Computed values

Formula; Theory; Minimum Ir-Ir bond length between adsorbate and surface [Å]; d_Ir–C of the adsorbed species [Å]; d_C–O of the adsorbed species [Å]
Ir(CO) adsorbed on the Ir(111) surface; rev-vdW-DF2; 2.50; 1.85; 1.16